Simulation summary

r²SCAN gives LiNi$_7$O$_8$ [P$\bar{1}$] a volume per atom of 8.8 Å3/atom.
r2SCAN+U predicts that Cu$_7$Ni$_4$Ti$_2$VO$_{14}$ [C2/m] has a heat of formation of -1.56 eV atom⁻¹.